Ca2AlSi (Amm2); DFT (PBEsol); density of states within about 0.2 eV of the Fermi level 0.372 states/eV per atom; mean Fermi velocity 3.879 10⁵ m/s; shear modulus (Hill average) 33.63 GPa; Young's modulus (Hill average) 81.35 GPa; Drude plasma energy (mean over directions) 2.565 eV; resistivity times mean free path, ρλ (mean over directions) 32.54 10⁻¹⁶ Ω m²
NaLi3B2F10 (C2/m); vdW-DF-cx (remark: doubtful: the cell and its end members may not have kept one structure); energy of mixing from Li2BF5 and Na2BF5 in the I41/amd structure 0.552 meV/atom
Sc3CoAl3Ge2 (P-62m); WC; energy of formation -0.8 eV/atom
CuAl5 (C2/m); r2SCAN meta-GGA; electron-phonon coupling constant λ 0.443; electrons' mean free path at 300 K 13.89 nm
LaCu3 (R-3m); HSE06 hybrid DFT; calculated band gap 0.0 eV
CoNiAgIr (Pmm2), +1% uniaxial strain along [010]; DFT (PBEsol); volume 13 Å³/atom
Zr4NiCu3 (P4/mmm); r²SCAN+rVV10; energy of formation -0.2 eV/atom
Pt6InAl (P4/mmm); r²SCAN+rVV10; density of states within about 0.2 eV of the Fermi level 0.701 states/eV per atom
Rb2HgGeSe4 (I-42m), -0.5% biaxial strain in the (100) plane; PET-OMat-S (machine-learned potential); energy relative to the unstrained cell 0.218 meV/atom; mean in-plane stress, positive in tension -0.228 GPa
Ca3Tl3Se2SCl3 (Cm); r²SCAN+rVV10; volume 29 Å³/atom
RbScTeSe (P1); vdW-DF3-opt1; calculated band gap 1.1 eV
CdSb2PbO6 (R3); WC; mean electron mass 0.93 m_e
BaMgTiSe4 (P4/nbm); r2SCAN meta-GGA (remark: without LO-TO splitting); top optical phonon 381 cm-1
K2HfRuO6 (Fm-3m); MACE-MPA-0 (machine-learned potential); bulk modulus 151 GPa
NbV2Mo3 (C2/m); HSE06 hybrid DFT; lowest optical phonon at the zone centre (negative if imaginary) 183.2 cm⁻¹
Mg3ZnS4 (R-3m); HSE06 hybrid DFT; calculated band gap 2.8 eV
Ga4PAs3 (Pmm2); PET-OMat-S (machine-learned potential); mean lattice thermal conductivity at 300 K 25.68 W/(m K); mean lattice thermal conductivity at 300 K with a single isotope of each element 26.10 W/(m K)
CsYSSe (R3m); r2SCAN meta-GGA; density 4.468 g/cm³; mean distance to the nearest neighbour 2.992 Å; lattice constant a 4.153 Å; lattice constant c 24.84 Å; mean distance from the Y site to its 6 nearest neighbours 2.839 Å
Ga4N2PAs (P3m1); WC; density of states within about 0.2 eV of the Fermi level 0.064 states/eV per atom
PbVAsO6 (P312); r2SCAN meta-GGA; volume 13 Å³/atom
GaIn3As2BiSb (Cm); r2SCAN meta-GGA; energy of formation -0.2 eV/atom
beta-molybdenum disilicide (P6_222), -2.4% biaxial strain parallel to (10-10); HSE06 hybrid DFT; calculated smallest direct gap 0.960 eV; energy relative to the unstrained cell 27.42 meV/atom; mean in-plane stress, positive in tension -14.42 GPa
W4Pt (R-3m); r2SCAN meta-GGA; density of states within about 0.2 eV of the Fermi level 0.887 states/eV per atom; Drude plasma energy (mean over directions) 4.643 eV; Drude plasma energy (in the basal plane) 4.156 eV; Drude plasma energy (along c) 5.489 eV; resistivity times mean free path, ρλ (mean over directions) 10.62 10⁻¹⁶ Ω m²; resistivity times mean free path, ρλ (in the basal plane) 13.29 10⁻¹⁶ Ω m²
WRu3 (Pm-3m); TM (remark: doubtful: it includes the strain energy of another functional's geometry); energy of formation 0.0 eV/atom